Computed values

r2SCAN+rVV10 run on polar o-phase (Pca21) ZrO2 (101) film with 8 layers of metal ions and vacuum on both sides, polar axis c, in-plane lattice relaxed, with areas as cut, with 1 × (OH⁻ added on the positive face and H⁺ added on the negative face) per 37 Å² cell (remark: not checked against measurements) finished: specific surface energy (mean of both faces, relative to the crystal and free H2O at 0 K) = 1.32 J/m², E_rel w.r.t. monoclinic P21/c bulk and H2O(g) at 0 K = 416.4 meV per cation, bulk energy of the parent phase with respect to monoclinic P21/c bulk = 34.8 meV per cation
HSE06 on r2SCAN+rVV10 geometries run on substrate-free HfO2 film 6 cation layers thick, cut parallel to the (100) plane of the non-polar Pbcn crystal, indexed in a 4.9 × 5.7 × 5.2 Å basis, double-sided H2O adsorption, 2 per side per 30 Å² cell (remark: the same calculation in r2SCAN+rVV10 missed its lab check) finished: specific surface energy (mean of both faces, relative to the crystal and free H2O at 0 K) = -0.01 J/m², total-energy change on adsorption per H2O added to the pristine slab (negative if stabilizing) = -1.808 eV
one-shot HSE06 on r2SCAN+rVV10 orbitals and geometries run on a free-standing (-111) film of 5 cation layers cut from monoclinic (P21/c) Hf0.5Zr0.5O2, Hf and Zr in alternate planes, with 3 H2O taken up on each face per 44 Å² cell (remark: the same calculation in r2SCAN+rVV10 missed its lab check) finished: specific surface energy (mean of both faces, relative to the crystal and free H2O at 0 K) = -0.07 J/m², total-energy change on adsorption per H2O added to the pristine slab (negative if stabilizing) = -1.050 eV